Simulation summary

Q: What does r²SCAN give for Tb<sub>4</sub>Ga<sub>2</sub>O<sub>9</sub> (space group P2<sub>1</sub>/c)?
A: The bulk modulus is 136 GPa.

Q: What does r²SCAN give for Re6OsIr (space group P-3m1)?
A: The bulk modulus is 397 GPa.